NaZnP (P213, No. 198) / r2SCAN+rVV10 / lowest optical phonon frequency ω_opt(Γ) 78 cm-1 / highest zone-centre vibrational frequency including the LO shift 353 cm-1 / average frequency ω_avg of the polar lattice vibrations 176 cm-1
K2Li(BF4)3 (P-3c1) / r2SCAN+rVV10 / formation enthalpy -3.23 eV per atom
LiCaP (Pnma, No. 62) / DFT (r2SCAN) / magnetic moment 0.00 Bohr magnetons per atom
LiGaBr4 (Cmcm, No. 63) / rev-vdW-DF2 / magnetic moment 0.00 Bohr magnetons per atom